Computed values

r2SCAN+rVV10 run on SiAs (R-3m) finished: effective mass of holes in the a–b plane = 0.84 m_0, hole eff. mass (c direction) = 0.14 m_0
r2SCAN run on monoclinic BrEuHO (C2/m) finished: valence-band separation Ev1 − Ev2 within the VBM spin channel = 0.00 eV
r2SCAN+rVV10 run on hexagonal Cs5AuP2 (cesium gold phosphide) (P6_3/mmc) finished: calculated smallest valence-to-conduction band separation at the same k-point = 0.72 eV, calculated Eg^SOC = 0.34 eV
r2SCAN run on tetragonal Ti2MoRh intermetallic (P4/mmm) finished: unscreened Drude ħω_p = 5.21 eV, minimum Drude plasma frequency over polarization directions = 4.81 eV, lowest plasmon energy = 11.01 eV, localised surface plasmon Q factor (−ε1/ε2) for 633 nm light = 0.09, solar energy absorption of an opaque layer = 36 %, daylight transmission at 10 nm thickness = 13 %